FeB(001) surface [Cmcm, no. 63], 8.9 Å film | PBEsol | E_vac − EF 5.1 eV; vs expt.: FeB (Pnma): work function 3.6 eV
Cd2TiSnO6 [R3] | MACE-MPA-0 (machine-learned potential) | compression modulus 135 GPa
BiSbSeTe₂, 2D sheet | LAK | calculated largest energy gap near the Fermi level 1.044 eV | calculated energy gap between occupied and unoccupied states 1.044 eV
CdTeMoO₆ [P-42₁m, no. 113] | rev-vdW-DF2 | directional harmonic mean hole mass ⟨1/mh*⟩⁻¹ 1.817 m_0